Computed values

crystal  symmetry  system  theory  remark  result
(100) monoclinic Ru2CuAl6 surface  C2/m, #12  12.5 Å slab  r2SCAN meta-GGA  -  mean distance to the nearest neighbour 2.562 Å; distance between the film's outermost nuclei 11.22 Å; shortest distance between two atoms 2.486 Å
In2GaAs3  I-4m2  (100) surface, 4.2 Å film  DFT (PBEsol)  -  mean distance to the nearest neighbour 2.510 Å; distance between the film's outermost nuclei 2.979 Å; shortest distance between two atoms 2.414 Å
(111) cubic strontium difluoride surface  Fm-3m, #225  6.7 Å slab  DFT (PBEsol)  -  mean distance to the nearest neighbour 2.463 Å; distance between the film's outermost nuclei 4.930 Å; shortest distance between two atoms 2.451 Å
(100) monoclinic HfTi5N6 surface  C2/m, #12  13.5 Å slab  DFT-LDA  -  mean distance to the nearest neighbour 2.049 Å; distance between the film's outermost nuclei 12.02 Å; shortest distance between two atoms 1.973 Å
clinosafflorite (cobalt diarsenide)  -  (010) facet, 11.6 Å slab  DFT (PBEsol)  -  mean distance to the nearest neighbour 2.275 Å; distance between the film's outermost nuclei 10.37 Å; shortest distance between two atoms 2.197 Å
(11-20) rhombohedral NbBSi2 surface  R3m, #160  4.7 Å slab  DFT (PBEsol)  -  mean distance to the nearest neighbour 2.184 Å; distance between the film's outermost nuclei 3.877 Å; shortest distance between two atoms 2.007 Å
(0001) hexagonal TaSi surface  P6_3/mmc, #194  19.7 Å slab  DFT-LDA  -  mean distance to the nearest neighbour 2.435 Å; distance between the film's outermost nuclei 18.16 Å; shortest distance between two atoms 2.412 Å
rhombohedral aluminum(III) oxide (Al2O3)  R3m, #160  (11-20) facet, 7.5 Å slab  DFT (PBEsol)  -  mean distance to the nearest neighbour 1.797 Å; distance between the film's outermost nuclei 7.229 Å; shortest distance between two atoms 1.708 Å
(111) AuCu3-type ScIn3 surface  -  7.7 Å slab  DFT (PBEsol)  -  mean distance to the nearest neighbour 3.088 Å; distance between the film's outermost nuclei 5.461 Å; shortest distance between two atoms 3.020 Å
monoclinic Bi3SbS2Te4  Cm, #8  nanosheet, 1-layer  r2SCAN+D3(BJ)  -  mean distance to the nearest neighbour 2.929 Å; height between the outermost atoms 7.387 Å; lattice constant a 4.225 Å; lattice constant b 7.314 Å
PtNi3  C2/m  (100) surface, 8.5 Å film  DFT (PBE)  -  mean distance to the nearest neighbour 2.514 Å; distance between the film's outermost nuclei 6.443 Å; shortest distance between two atoms 2.490 Å
Cs2S3  Cmc21  (100) surface, 7.6 Å film  DFT (PBEsol)  -  mean distance to the nearest neighbour 2.586 Å; distance between the film's outermost nuclei 6.798 Å; shortest distance between two atoms 2.062 Å
(11-20) hexagonal CoAg surface  P-6m2, #187  9.5 Å slab  DFT (PBE)  -  mean distance to the nearest neighbour 2.491 Å; distance between the film's outermost nuclei 8.694 Å; shortest distance between two atoms 2.241 Å
MgSn2O3  Cmc21  sheet, 1 layer  PBE+D3(BJ)  -  mean distance to the nearest neighbour 2.060 Å; height between the outermost atoms 7.541 Å; lattice constant a 3.343 Å; lattice constant b 5.832 Å
Ba2Ag2PBi  P-6m2  (11-20) surface, 4.7 Å film  DFT (PBEsol)  -  mean distance to the nearest neighbour 2.785 Å; distance between the film's outermost nuclei 3.079 Å; shortest distance between two atoms 2.443 Å
(11-20) rhombohedral LaAuO2 surface  R-3m, #166  3.9 Å slab  DFT (PBE)  -  mean distance to the nearest neighbour 2.066 Å; distance between the film's outermost nuclei 1.899 Å; shortest distance between two atoms 2.001 Å
(110) orthorhombic TiSnSe4 surface  Imma, #74  7.8 Å slab  DFT (PBEsol)  -  mean distance to the nearest neighbour 2.513 Å; distance between the film's outermost nuclei 6.012 Å; shortest distance between two atoms 2.415 Å
(100) monoclinic NiCu5 surface  C2/m, #12  11.4 Å slab  DFT (PBE)  -  mean distance to the nearest neighbour 2.506 Å; distance between the film's outermost nuclei 10.07 Å; shortest distance between two atoms 2.475 Å
BiTaSe4  P2/m  sheet, 2 layers  PBE+D3(BJ)  -  mean distance to the nearest neighbour 2.612 Å; height between the outermost atoms 9.213 Å; mean spacing of the layers 5.929 Å
AuAgI2  R3m  (11-20) surface, 6.8 Å film  DFT (PBEsol)  doubtful: the cells may differ in a second way, such as a distortion that only some of them made, so their differences needn't come from the stated change  mean distance to the nearest neighbour 2.644 Å; distance between the film's outermost nuclei 5.187 Å; shortest distance between two atoms 2.594 Å
(11-20) trigonal ordered Mg0.5Cd0.5Te surface  P3m1, #156  9.2 Å slab  DFT (PBEsol)  -  mean distance to the nearest neighbour 2.746 Å; distance between the film's outermost nuclei 7.301 Å; shortest distance between two atoms 2.722 Å
(010) orthorhombic HfMo surface  Cmmm, #65  12.3 Å slab  DFT (PBE)  -  mean distance to the nearest neighbour 2.772 Å; distance between the film's outermost nuclei 10.21 Å; shortest distance between two atoms 2.701 Å
(11-20) trigonal AgCuAl surface  P3m1, #156  7.0 Å slab  DFT (PBEsol)  -  mean distance to the nearest neighbour 2.527 Å; distance between the film's outermost nuclei 5.703 Å; shortest distance between two atoms 2.429 Å
(100) orthorhombic PdNiGe2 surface  Pmn2_1, #31  5.2 Å slab  DFT (PBEsol)  -  mean distance to the nearest neighbour 2.353 Å; distance between the film's outermost nuclei 3.533 Å; shortest distance between two atoms 2.299 Å